Simulation summary

Task: estimate the DFT-r2SCAN result for Nb3AlB8 (P6/mmm).
Answer: width of hyperbolic range 0.00 eV and mean interband ε2 from 800 to 2500 nm 40

Task: estimate the DFT-r2SCAN result for orthorhombic GaIn₂Mg₄ (Immm, no. 71).
Answer: width of hyperbolic range 0.00 eV and mean interband ε2 from 800 to 2500 nm 67